Simulation summary

Task: estimate the r2SCAN result for Y$_8$CTe$_4$S$_3$ in R$\bar{3}$m, no. 166.
Answer: calculated band gap with SOC 0.00 eV

Q: What does HSE06 give for CaHf$_{15}$O$_{31}$ in P1, no. 1?
A: The calculated band gap with SOC is 4.90 eV.